Calculated properties

With DD-r2SCAN, we obtain for Cr on In's site in bixbyite In2O3 [Ia-3] (in its lowest form at each charge) (remark: the supercell may bias an open shell's anisotropy; not checked against measurements) an algebraically smallest eigenvalue of Pij, the elastic dipole tensor, in the +2 charge state with EF at the valence-band edge (positive if the crystal expands) of -9.2 eV, an intermediate principal value of the elastic dipole tensor (positive = expansive) for charge state +2, Fermi level at the VBM of -8.4 eV and a highest elastic dipole principal value for the defect with charge +2, Fermi level at the top of the valence band (expansion positive) of -6.3 eV. With ωB97M-V with measured sublimation enthalpies and rev-vdW-DF2's formation energy of the solid, we obtain for the reaction WO2Cl2(g) + 5/2 Si2H6(g) → WSi2(s) + SiCl2(g) + 2 SiO(g) + 15/2 H2(g) (remark: this method missed its lab check) a ΔH_298K for the reaction of 0.43 eV. Calculations on monoclinic HfO2 (P21/c) with uncompensated O vacancies on 3.12% of O sites (pseudomorphic to the polar phase's (001) plane biaxially strained by +2%, adopting its own minimum-energy orientation, Hf32O62 cell) with r2SCAN+rVV10 (remark: not checked against measurements) yield a mean static dielectric constant at fixed strain of 17.5, a static out-of-plane κ at fixed strain, long and twofold axes in the film plane of 20.0, an average high-frequency dielectric constant ε∞ of 4.98, a minimum principal value of the static relative permittivity tensor at fixed strain of 14.7, an intermediate principal component of the static permittivity tensor (clamped) of 17.8 and a largest eigenvalue of the static dielectric tensor at fixed strain of 20.1. Calculations on a vertical heterostructure of MoSe2, WSe2 and MoSe2 monolayers stacked AbA BaB AbA from the bottom up (site order bottom to top, uppercase = anion, coherently strained layers) with rev-vdW-DF2 with spin-orbit coupling (remark: not checked against measurements) yield a calculated band gap Eg of 0.93 eV. With r2SCAN, we obtain for a native N interstitial in cubic BN [F-43m, #216] (most stable configuration of each charge state) (remark: not checked against measurements) an algebraically smallest eigenvalue of Pij, the elastic dipole tensor, in the +1 charge state with EF at the valence-band edge (positive if the crystal expands) of 18.2 eV, an intermediate principal value of the elastic dipole tensor (positive = expansive) for charge state +1, Fermi level at the VBM of 18.2 eV and a highest elastic dipole principal value for the defect with charge +1, Fermi level at the top of the valence band (expansion positive) of 41.1 eV. Calculations on a slab model of the orthorhombic Pca21 Hf0.5Zr0.5O2 (011) surface (free-standing, 8 cation layers) (polar axis c, Hf and Zr in alternate planes, in-plane lattice relaxed, with areas as cut, with 1 × (OH⁻ added on the positive face and H⁺ added on the negative face) per 37 Å² cell) with LDA on r2SCAN+rVV10 geometries (remark: not checked against measurements; rough, as the bare film leaves this phase) yield a H2O adsorption energy per pair of charges placed on the faces, relative to the clean slab (negative if exothermic) of 0.113 eV. With a collision-limit estimate on CCSD(T)//PBE0-D3(BJ), we obtain for the gas-phase reaction Pb(NEtMe)2 → Pb(NEtMe) + NEtMe (remark: not checked against measurements) a log10 of an upper bound on the high-pressure rate constant in s⁻¹ at 200 °C of -1.5, a log10 of an upper bound on the high-pressure rate constant in s⁻¹ at 300 °C of 2.3 and a log10 of an upper bound on the high-pressure rate constant in s⁻¹ at 400 °C of 4.9. With transition-state theory on rev-vdW-DF2//r2SCAN+rVV10, we obtain for the reaction Hf(NMe2)4 → Hf(NMe2)3* + NMe2* (Hf(NMe2)4 = tetrakis(dimethylamido)hafnium) at a full inhibitor layer of acetic acid (bound by AcOH + OH* → C2H3O2* + H2O; 5.6 per nm²) on Cu2O(100) with 5.6 bridging OH/nm² (model of native copper oxide) (1.43 nm² periodic slab, gas held at 10 Pa) (remark: not checked against measurements; a surface atom is drawn up, over an unknown barrier; from a constrained structure, not a true saddle; in the adsorbed product the ligand only bridges to the surface; its electronic state is in doubt; the product can fall back, so it assumes a further step that takes 1 s; with estimated vibrations) a log10 of the net rate per site in s⁻¹ at 150 °C, ignoring competing reactions of -40.6, a log10 of the net rate per site in s⁻¹ at 250 °C, ignoring competing reactions of -36.6 and a log10 of the net rate per site in s⁻¹ at 350 °C, ignoring competing reactions of -33.8.